DFT results

crystal, symmetry, case, method, result
Ti6C2O, P42/mnm, "(001) face, thickness t = 9.2 Å", r²SCAN+D3(BJ)-ATM, average DOS within approximately ±0.2 eV of the Fermi level 0.777 states/eV per atom
Zn2Ag6Au, -, "(110) slab, ≈11-Å-thick layer with the outermost Ag substituted by In, indices in the ordered crystal's lattice basis", HSE06, average DOS within approximately ±0.2 eV of the Fermi level 0.274 states/eV per atom
TiMoC, -, "(11-20) film, about 8 Å thick, with Hf for the outermost Ti", optB88-vdW, average DOS within approximately ±0.2 eV of the Fermi level 0.783 states/eV per atom
Cu3Pt, P63/mmc, -, TM, average DOS within approximately ±0.2 eV of the Fermi level 0.365 states/eV per atom
Al4NiYGe2, R-3m, "(11-20) face, thickness t = 6.1 Å", HSE06, average DOS within approximately ±0.2 eV of the Fermi level 0.293 states/eV per atom
Au2PtLa8, C2/m, "(110) face, thickness t = 10.0 Å", BLYP, average DOS within approximately ±0.2 eV of the Fermi level 1.403 states/eV per atom
Rh5FeMg4, P4/mmm, "(101) face, thickness t = 6.0 Å", r2SCAN, average DOS within approximately ±0.2 eV of the Fermi level 0.616 states/eV per atom; spin polarization near the Fermi level -38.39 %; maximum spin magnetic moment on a single atom 3.496 μB
Co3Si, I4/mcm, "(101) face, thickness t = 6.0 Å", r2SCAN, average DOS within approximately ±0.2 eV of the Fermi level 0.727 states/eV per atom; spin polarization near the Fermi level -40.61 %; maximum spin magnetic moment on a single atom 1.780 μB
Sr2Ca, I4/mmm, "(110) surface, 11.6 Å film", HSE06, average DOS within approximately ±0.2 eV of the Fermi level 1.076 states/eV per atom
Ta4W5, I4/mmm, "(101) surface, 12.1 Å film", r²SCAN+SOC, average DOS within approximately ±0.2 eV of the Fermi level 0.758 states/eV per atom
Zn4Cu2Y3, C2/m, "(001) face, thickness t = 7.6 Å", WC, average DOS within approximately ±0.2 eV of the Fermi level 1.006 states/eV per atom
Ga2Pd5Ba, Immm, "(100) face, thickness t = 9.9 Å", HSEsol, average DOS within approximately ±0.2 eV of the Fermi level 0.242 states/eV per atom